DFT results

Task: estimate the ωB97X-D3(BJ) result for the gas-phase reaction Si(CH3)3(NHSi(CH3)3) + SiCl(OSiH3)3 → SiCl(CH3)3 + Si(CH3)3(NHSi(OSiH3)3) (second reactant: a molecular model of a chloride; surface modeled: silica).
Answer: ΔS of reaction at 1 bar and 298 K -18.5 J/(mol K)

Q: What does r2SCAN on PBEsol geometries give for Ar_Mo at a ⟨100⟩-type edge dislocation in cubic Mo (Im-3m, cubic) (Burgers vector ⟨100⟩, line along ⟨011⟩, glide plane (011), one defect per 8.9 Å of line) (remark: this method missed its lab check in other metals)?
A: The dislocation binding energy E_b (E_b > 0 means attraction) is 3.61 eV.

Task: estimate the ωB97M-V/C-PCM//B3LYP-D4 result for the transformation of NH2OH plus Ge(OH)(GeH3)3 into Ge(OH)(GeH3)2(ONH2) plus GeH4 under aqueous conditions (undissociated molecules at 1 mol/L in pure water, no explicit solvent) (remark: checked against only a few measurements).
Answer: ΔG_rxn at 25 °C -5.8 kJ/mol

Q: What does DFT (PBEsol) give for the band of the C-H stretch of CH bonded to two C and Ru (4 modes per cell) at the reacting site before the step C5H5* → C5H4* + H* (earlier: Cp is adsorbed alone) on bare Ru(0001) (1.0 nm² cell)?
A: The d_avg of the bonds involved in the stretching mode is 1.095 angstrom.

Task: estimate the HSE06 hybrid DFT result for an oxygen self-interstitial in A-type La2O3 (net spin 1 μB at charge +1 and 0 μB at charge 0) (remark: one charge is never the lowest (negative U); from an extrapolated curve; such values missed their lab check).
Answer: lattice relaxation energy in charge state +1, starting from the relaxed structure of charge state 0 1.12 eV and Huang–Rhys factor S for relaxation in charge state +1 from the geometry of charge state 0 42

Task: estimate the HSE06 on r2SCAN geometries result for an O atom (bonded to 1 In and 3 Zn; 3.20 Å from the defect) at interstitial H (charge +1; as a hydroxyl; nearest metals Zn at 2.4 Å, In at 2.5 Å, In at 2.6 Å, In at 2.7 Å and In at 3.0 Å) in amorphous InGaZnO_x (In/Ga/Zn molar ratio 5/1/6) (remark: such values missed their lab check; a learned potential made the glass; the structure isn't a minimum in HSE06; the sign means little, as η is near 1).
Answer: electric quadrupole coupling constant C_Q of the O-17 nucleus -1.94 MHz

Q: What does optB88-vdW//rev-vdW-DF2 give for bond scission in Si3H8* giving SiH3SiHSiH3* + H* on Si-terminated tetragonal WSi2(112) after adsorption of an additional 9.6 Si atoms nm⁻² (1.24 nm² cell) (remark: the same calculation in rev-vdW-DF2 missed its lab check on clean surfaces' barriers; it binds differently on the clean surface)?
A: The E_TS(covered) − E_TS(clean), both relative to the gas phase is -0.26 eV.

Task: estimate the HSE06 hybrid DFT result for an O vacancy near the interface of SiO2 on the polar faces of Al0.25Ga0.75N (3.6 Å into the amorphous SiO2 from interface 1, the metal face, (0001), of Al0.25Ga0.75N against SiO2, at a site bonded to 2 Si) (remark: one site in one model; this method missed its lab check).
Answer: defect transition level (+2/+1) above E_V of Al0.25Ga0.75N 2.52 eV, distance below the Al0.25Ga0.75N CBM of the Fermi level at which charge states +2 and +1 have equal formation energy 1.20 eV, (+2/+1) charge transition level above the a-SiO2 VBM 3.54 eV, trap level (+2/+1) below E_C of a-SiO2 3.94 eV, defect transition level (+1/0) above E_V of Al0.25Ga0.75N 3.02 eV and distance below the Al0.25Ga0.75N CBM of the Fermi level at which charge states +1 and 0 have equal formation energy 0.70 eV